DFT results

At the DFT (PBE) level, NaLiTaNbO6 (space group R3) (+1.5% biaxial strain in the (11-20) plane) shows a calculated electronic band gap of 3.1 eV.
According to DFT (PBE), orthorhombic AuCdSn₈ (space group C222) has a calculated electronic band gap of 0.0 eV.
At the DFT-LDA level, HT-clinoenstatite magnesium metasilicate shows a calculated electronic band gap of 4.3 eV. In the lab, MgSiO3 (enstatite, Pbca) shows a band gap of 8.8 eV (300 K, normal-incidence specular reflectance).
According to DFT (r2SCAN), monoclinic Cd₃Zn₂S₃Se₂ (space group Cm) (ε_[001] = +2.25%, uniaxial) has a calculated electronic band gap of 1.4 eV.
At the WC level, tetragonal ZrTi₃NbN₅ (space group I4mm) shows a calculated electronic band gap of 0.0 eV.
At the HSE03 level, monoclinic ScInO₃ (space group Cm) shows a calculated electronic band gap of 3.8 eV.
At the DFT (PBEsol) level, B2 cesium iodide (at p = 4 GPa) shows a calculated electronic band gap of 3.8 eV. In the lab, CsI (Pm-3m) at ambient pressure shows a band gap of 6.1 eV (300 K, Tl-activated scintillator).
At the HSE06@PBE level, monoclinic ZrPtS₄ (space group C2/m) (+1.5% (100) biaxial strain, out-of-plane dimension fixed) shows a calculated electronic band gap of 1.1 eV.